Calculated properties

formula; space group; case; functional; remark; surface energy γ [J/m^2]
GaScO3(001) slab; No. 62; 5.0 Å thick layer; DFT (PBEsol); -; 1.5
HfTiCN(11-20) slab; No. 160; 7.8 Å thick layer; DFT (PBE); doubtful: it includes the strain energy of another functional's geometry; 3.2